Calculated properties

diamond cubic Si (Fd-3m, cubic), As substitutional paired with a Zn substitutional, charge 0, spin 1/2, about Cs symmetry, nucleus: Si with 4 Si at 2.35 to 2.36 Å, 3.81 Å from the atom with the most spin, mean of 2 alike, the higher in isotropic coupling's size of 2 such by HSE (remark: the isotropic part lacks core polarization) => isotropic ²⁹Si hyperfine coupling a -6.43 MHz, axial ²⁹Si hyperfine coupling b (A∥ = a + 2b) -2.77 MHz